Simulation summary

DFT (r2SCAN) run on Ru in P63/mmc, In on Ru's site at the top of the slip by 1/3[-12-10] on (10-10) finished: Bader charge of In at the site nearest the fault plane = 0.58 e, dNN(In), site closest to fault plane = 2.6 Å, net atomic charge of In from Bader analysis, far from the fault = 0.58 e, shortest bond length of In in the bulk-like region away from the fault = 2.717 Å, relaxation volume at a bulk-like site far from the fault plane = 5.9 Å^3
hybrid DFT (HSE06) run on O vacancy with added N near the amorphous SiO2/amorphous InGaZnO4 interface (model 2), 2.3 Å from interface 1 on the amorphous InGaZnO4 side (remark: one site in one model; the defect moves or rebonds away from this site; an unsure charge correction; a lower structure may be missing; includes a wider rearrangement of the stack; not checked against measurements) finished: binding energy of N relative to a free N atom (positive if bound), charge state +2 before and after binding = 1.37 eV, nitrogen binding energy (positive when bound, relative to the free atom) for EF at the top of the valence band of amorphous InGaZnO4 = 2.28 eV, N binding energy with EF at midgap of a-InGaZnO4 (free-atom reference, positive = bound) = 1.37 eV
DFT (PBEsol) run on solute O at the Σ11 (332) [1-10] symmetric tilt boundary of a bcc Mo bicrystal, 1.07 solute atoms/nm² (remark: the same calculation in r2SCAN missed its lab check) finished: segregation energy at the most stable site, relative to the most stable site in bulk Mo (negative = bound) = -2.56 eV
rev-vdW-DF2//r²SCAN+rVV10 run on SiH3(NMe2) adsorbed on Si(111), with one Cl on each top Si atom, not dissociated, surface concentration 0.87E14 cm-2 (remark: not checked against measurements) finished: energy of adsorption, negative when adsorption is favorable = -0.34 eV
ωB97M-V//ωB97X-D3(BJ) run on encounter complex for gas-phase formation of Al(N(CH3)2)(CH3)Cl and SiH3CH3 from Al(CH3)2Cl and SiH3N(CH3)2 by ligand exchange, S = 0 (remark: not checked against measurements) finished: enthalpy change from the free reactants at 298 K = -112.6 kJ mol⁻¹
r²SCAN ΔSCF on HSE06 geometries run on amorphous Al2O3 on amorphous SiO2, Al atom (bonded to 1 H at 1.68 Å and 4 O at 1.79 to 1.96 Å; bonded to the added H; 1.6 Å into the amorphous Al2O3 from the interface) at interstitial H (charge -1; 2.2 Å into the amorphous Al2O3 from the interface) in a stack (remark: atoms' shifts narrowly missed their lab check; one small model of the interface; includes a wider rearrangement of the stack; the frozen core made Al's shifts 12% off in test molecules) finished: Al 2p binding energy shift relative to the average inside the defect-free amorphous Al2O3 = -0.19 eV
r²SCAN + Boltzmann transport with electron-phonon scattering run on L12 TiPd3 (remark: this method missed its lab check; may not be converged) finished: resistivity due to electron-phonon scattering at 295 K = 12.8 μΩ·cm, λ_mfp at 295 K, from ρλ/ρe-ph = 24.5 nm
B2GP-PLYP-D3(BJ)//ωB97X-D3(BJ) run on the gas-phase dissociative ionization e⁻ + TeH(OEt) → TeH + OEt⁺ (rearranged) + 2 e⁻ (remark: not checked against measurements) finished: thermochemical reaction threshold ΔE(0 K) = 8.31 eV
scalar-relativistic MP2 run on neutral Xe atom interacting with a neutral Hg atom in vacuum, lowest electronic state found, relative to the separated-atom limit (remark: not checked against measurements) finished: interatomic potential energy U(r) at r = 1 Å = 375.6 eV, interatomic potential energy U(r) at r = 1.1 Å = 241.7 eV, interatomic potential energy U(r) at r = 1.2 Å = 157.8 eV, interatomic potential energy U(r) at r = 1.3 Å = 104.7 eV, interatomic potential energy U(r) at r = 1.4 Å = 70.68 eV, interatomic potential energy U(r) at r = 1.5 Å = 48.40 eV
r²SCAN+rVV10 run on a-SiO2 with a surface OH coverage of 4.1 per nm², reaction O-H* + Hf(MeCp)2Me(OMe) → O-Hf(MeCp)2(OMe)* + CH4 (Hf(MeCp)2Me(OMe) = methoxo(methyl)bis(methylcyclopentadienyl)hafnium) at a full inhibitor layer of butylphosphonic acid (bound by BuPO3H2 + OH* → PC4H10O3* + H2O; 3.4 per nm²), in-plane cell area 1.45 nm² (remark: not checked against measurements; from a constrained structure, not a true saddle; one patch of a glass that a learned potential made; the slab has a lower form) finished: saddle-point energy relative to the isolated reactants = 3.72 eV, activation barrier from the adsorbed state = 4.73 eV, change in transition-state energy on inhibition, inhibited minus uninhibited, most favourable site on each surface = 4.45 eV
optB88-vdW//rev-vdW-DF2 run on reaction Co(EtCp)2(g) + Si2H6(g) → CoSi2(s) + 2 cyclo[C(CHCH3)CHCHCHCH](g) + 4 H2(g) (remark: this method missed its lab check, putting depositions too far uphill) finished: reaction energy without zero-point or thermal corrections = 0.34 eV, ΔG at 200 °C with each gas at 1 bar = -2.40 eV, ΔG at 300 °C with each gas at 1 bar = -2.89 eV, ΔG at 400 °C with each gas at 1 bar = -3.38 eV
r²SCAN+rVV10 run on NF3 adsorbate on the clean (110) surface of tungsten, not dissociated, surface concentration 0.88E14 cm-2 (remark: this method missed its lab check; at best metastable, as a reacted form is lower in r2SCAN+rVV10) finished: energy of adsorption, negative when adsorption is favorable = -0.52 eV
ωB97X-D3(BJ) run on gaseous Si2HCl5⁻, doublet, anion of: pentachlorodisilane finished: ZPVE = 0.469 eV, lowest harmonic frequency = 25 cm^-1, highest harmonic vibrational frequency = 2200 cm^-1
LAK + Boltzmann transport with a constant mean free path run on rock-salt YBi in Fm-3m, r2SCAN-relaxed structure (remark: the same calculation in r2SCAN missed its lab check; without dispersion, so weakly bound layers or chains may lie too far apart; the mean Hall coefficient's sign depends on the scattering that is assumed) finished: ordinary Hall effect (OHE) coefficient at 295 K (weak field, negative for electrons) = -9.79 ×10⁻¹⁰ m³/C
DD-r²SCAN run on zinc-blende Si0.5Ge0.5, point defect P_Si, ordered alloy, ground-state structure in each charge state (remark: the same atoms are lower as another defect; not checked against measurements) finished: principal value of the isotropic elastic dipole tensor, P, for q = +1 and EF = E_VBM (positive = expansive) = -0.4 eV
r²SCAN-D4//ωB97X-D3(BJ) run on gas-phase dissociative ionization e⁻ + AlMe(SMe) → AlMe + SMe⁺ + 2 e⁻ (remark: not checked against measurements) finished: thermochemical reaction threshold ΔE(0 K) = 11.65 eV